DFT results

Within r2SCAN+U on a learned potential's paths, O diffusing interstitially in calcium manganese oxide (Ca$_{2}$MnO$_{4}$) (space group I4$_{1}$/acd) (path: the easiest) is found to have a migration barrier of 0.87 eV. Within CCSD(T) embedded in RPA+, O migration by the vacancy mechanism in SrTiO3 (tetragonal, charge +2) (remark: not checked against measurements) is found to have a migration barrier (one hop, over the shortest distance, 2.77 Å) of 0.51 eV. H diffusing interstitially in YOF (rhombohedral, -1 charge state) was studied in hybrid DFT (HSE06) (remark: this method missed its lab check), where its migration barrier (in all three dimensions) equals 1.34 eV. Within RPA+ on r2SCAN's orbitals, La diffusing interstitially in hafnium oxide (HfO$_{2}$) (polar orthorhombic, +3 charge state) (remark: In r2SCAN a form with the displaced host atom further from the guest, or the host further rearranged, lies up to 0.3 eV below the lowest compact form; The r2SCAN search in 96 sites also met a path whose top is at only about 2.9 eV; this method missed its lab check) is found to have a migration barrier (along [0 0 1]) of 3.27 eV. Vacancy-mediated O self-diffusion in yttrium scandium oxide (Y$_{7}$ScO$_{12}$) (space group C2/c) (ion charge: -2, path: the easiest) was studied in HSE06 on a learned potential's paths, where its migration barrier equals 1.02 eV. The Zr–vacancy pair moving on the Al sublattice in aluminum oxide (Al$_{2}$O$_{3}$) (space group R-3c) (corundum, -2 charge state) was studied in DFT (r2SCAN), where its migration barrier (in all three dimensions) equals 2.63 eV and its top of the highest hop in which the guest moves equals 2.19 eV. Co diffusing interstitially in Si$_{2}$N$_{2}$O (orthorhombic, neutral, unpaired electrons: 1) was studied in hybrid DFT (HSE06) (remark: this method missed its lab check), where its migration barrier (along [0 0 1]) equals 0.52 eV. Within r2SCAN on a learned potential's paths, vacancy-mediated O self-diffusion in barium strontium titanium oxide (Ba$_{3}$SrTi$_{4}$O$_{12}$) (space group I4mm) (ion charge: -2, path: the easiest) is found to have a migration barrier of 0.81 eV. B migration by the interstitial mechanism in Al (space group Fm-3m) (fcc) was studied in DFT (r2SCAN), where its migration barrier (in all three dimensions) equals 1.02 eV. Within RPA+ on HSE06's orbitals, As diffusing interstitially in indium phosphide (InP) (zinc-blende, +1 charge state) (remark: The lowest form's or the saddle's largest moves, in the smaller cell and then in HSE06, add up to over 0.8 Å, so HSE06's value is less sure) is found to have a migration barrier (in all three dimensions) of 0.63 eV. Within hybrid DFT (HSE06), Ta diffusing interstitially in calcium fluoride (CaF$_{2}$) (space group Fm-3m) (fluorite-type, +2 charge state, unpaired electrons: 1) is found to have a migration barrier (in all three dimensions) of 2.97 eV. Vacancy-mediated Ba self-diffusion in orthorhombic BaSiO$_{3}$ (ion charge: 2, path: the easiest) was studied in HSE06 on a learned potential's paths, where its migration barrier equals 0.75 eV. Within DFT (r2SCAN), O diffusing interstitially in yttrium fluoride (YF$_{3}$) (space group Pnma) (orthorhombic, -2 charge state) is found to have a migration barrier (within the (1 0 0) plane) of 0.98 eV and a upper bound on the migration barrier (in all three dimensions) of 1.31 eV. Vacancy-mediated Ca self-diffusion in calcium tungsten oxide (Ca$_{3}$WO$_{6}$) (space group P2$_{1}$/c) (ion charge: 2, path: the easiest) was studied in HSE06 on a learned potential's paths, where its migration barrier equals 0.91 eV. Within hybrid DFT (HSE06), As migration by the interstitial mechanism in Y3Al5O12 (space group Ia-3d) (garnet, charge -1) (remark: In r2SCAN a form with the displaced host atom further from the guest, or the host further rearranged, lies up to 0.4 eV below the lowest compact form; The lowest form's or the saddle's largest moves, in the smaller cell and then in HSE06, add up to over 0.8 Å, so HSE06's value is less sure) is found to have a migration barrier (in all three dimensions) of 0.95 eV. Within RPA+ on HSE06's orbitals, Cu migration by the interstitial mechanism in LiTaO3 (rhombohedral, charge +1) (remark: this method missed its lab check) is found to have a migration barrier (within the (0 0 1) plane) of 0.87 eV. Within RPA+ on HSE06's orbitals, the S–vacancy pair moving on the O sublattice in zirconium oxide (ZrO$_{2}$) (monoclinic, +2 charge state) (remark: this method missed its lab check) is found to have a migration barrier (within the (1 0 0) plane) of 2.42 eV. Within CCSD(T) embedded in RPA+, Zn migration by the interstitial mechanism in AlAs (zinc-blende, charge +2) is found to have a migration barrier (in all three dimensions) of 0.69 eV. Within hybrid DFT (HSE06), the N–vacancy pair moving on the O sublattice in beryllium oxide (BeO) (wurtzite, +1 charge state) (remark: this method missed its lab check) is found to have a migration barrier (within the (0 0 1) plane) of 2.52 eV. Within RPA+ on HSE06's orbitals, the La–vacancy pair moving on the Ge sublattice in GeO$_{2}$ (rutile, -5 charge state) (remark: this method missed its lab check) is found to have a migration barrier (along [0 0 1]) of 2.70 eV. Within DFT (r2SCAN), Li diffusing interstitially in Si$_{3}$N$_{4}$ (β-phase, +1 charge state) (remark: this method missed its lab check) is found to have a migration barrier (along [0 0 1]) of 0.03 eV. Within DFT (r2SCAN), the C–vacancy pair moving on the N sublattice in BN (space group P6$_{3}$/mmc) (hexagonal, neutral) is found to have a migration barrier (in all three dimensions) of 5.94 eV and a top of the highest hop in which the guest moves of 5.04 eV. Sn diffusing interstitially in aluminum nitride (AlN) (wurtzite, neutral) was studied in DFT (r2SCAN) (remark: r2SCAN's barrier changed by +0.33 eV from the smaller supercell to the larger, so it may not be converged in the cell's size; this method missed its lab check), where its migration barrier (within the (0 0 1) plane) equals 1.25 eV. Ag migration by the interstitial mechanism in TiO2 (rutile, charge +1) was studied in DFT (r2SCAN) (remark: this method missed its lab check), where its migration barrier (along [0 0 1]) equals 0.48 eV.